Calculated properties

Compound & Symmetry & Method & Result \\
\hline
monoclinic GeSeF & C2/m, monoclinic & r2SCAN+rVV10 & shortest Ge–F bond length 1.75 Å; shortest Ge–Se bond length 2.35 Å \\
La8In2Ga & Immm & r2SCAN & In 5p electron count per atom (filled states) 2.1; band center ε_5p − E$_{F}$ of occupied In states -1.42 eV; Ga 4s electron count per atom (filled states) 1.2; band center ε_4s − E$_{F}$ of occupied Ga states -5.90 eV; Ga 4p electron count per atom (filled states) 2.1; band center ε_4p − E$_{F}$ of occupied Ga states -1.43 eV \\